Computed values

Formula & Symmetry & Method & Remark & off-stoichiometry residual resistivity coefficient per at.% Co excess, for Co atoms occupying Si sites at low defect concentration [μΩ·cm] \\
\hline
cubic CoSi & P213 & PBEsol + defect scattering theory & not checked against measurements; only the initial slope, as a whole at.% may add far less; the functionals differ widely & 175 \\